Calculated properties

[transition-state theory on HSE06-D3(BJ)//r2SCAN+rVV10] amorphous SiO2 with 4.1 OH per 100 Å² of surface, reaction [C2H3O2]* + Ru(acac)2(CO)2 → [C2H3O2]Ru(acac)2(CO)* + CO (Ru(acac)2(CO)2 = bis(acetylacetonato)dicarbonylruthenium) at a full inhibitor layer of acetic acid (bound by AcOH + OH* → C2H3O2* + H2O; 3.4 per nm²), less one molecule per cell,, A = 1.45 nm², P = 10 Pa (remark: not checked against measurements; an unconfirmed saddle; one patch of a glass that a learned potential made; the slab has a lower form; with estimated vibrations): log10 of the rate constant of the reaction from the adsorbed state in s⁻¹ (250 °C) = -13.2